{"compound": "Bi4Sb2S2Te7", "space_group": "P1", "method": "rVV10", "calculated band gap [eV]": 0.23}
{"compound": "TaGaOCl4", "space_group": "P1", "method": "M05", "calculated band gap [eV]": 3.90}